First-principles data

[r²SCAN with spin–orbit coupling] F₁₀PbRa₄ (#166): valence-band spin splitting = 0.00 meV, valence-band linear Rashba/Dresselhaus spin-splitting coefficient = 0.00 eV Å, conduction-band spin splitting Δ_c = 0.00 meV, spin-splitting coefficient α_CB = 0.00 eV Å
[r²SCAN with spin–orbit coupling] hydrazine bisborane (#7): valence-band spin splitting = 0.00 meV, conduction-band spin splitting Δ_c = 0.00 meV
[r²SCAN with spin–orbit coupling] Cl₃HHf (#46): valence-band spin splitting = 3 meV, conduction-band spin splitting Δ_c = 2 meV
[r²SCAN with spin–orbit coupling] InSeTeY (#160): valence-band spin splitting = 0.00 meV, valence-band linear Rashba/Dresselhaus spin-splitting coefficient = 0.10 eV Å, conduction-band spin splitting Δ_c = 0.00 meV, spin-splitting coefficient α_CB = 0.06 eV Å
[r²SCAN with spin–orbit coupling] CaCeNa₂Te₄ (#10): valence-band spin splitting = 0.00 meV, valence-band linear Rashba/Dresselhaus spin-splitting coefficient = 0.00 eV Å, conduction-band spin splitting Δ_c = 0.00 meV, spin-splitting coefficient α_CB = 0.00 eV Å
[r²SCAN with spin–orbit coupling] C₂₃H₃₄O₃ (#1): valence-band spin splitting = 0.00 meV, conduction-band spin splitting Δ_c = 0.00 meV
[r²SCAN with spin–orbit coupling] CaSiSr (#62): valence-band spin splitting = 0.00 meV, valence-band linear Rashba/Dresselhaus spin-splitting coefficient = 0.00 eV Å, conduction-band spin splitting Δ_c = 0.00 meV, spin-splitting coefficient α_CB = 0.00 eV Å
[r²SCAN with spin–orbit coupling] β-silver(I) iodide (#186): valence-band spin splitting = 0.00 meV, conduction-band spin splitting Δ_c = 0.00 meV